Simulation summary

1. amorphous HfO2 with 6.7 OH per nm², reaction [C6H6N]* + ZnEt2 → Et* + [C6H6N]ZnEt (ZnEt2 = diethylzinc) at a full inhibitor layer of aniline (bound by aniline + OH* → C6H6N* + H2O; 4.2 per nm²), less one molecule per cell,, 1.19 nm² cell: r2SCAN+rVV10 (remark: not checked against measurements; one patch of a glass that a learned potential made) ΔE$_{r}$ for forming the adsorbed products from the non-interacting reactants 0.21 eV, reaction energy including product desorption, relative to the separated reactants 1.24 eV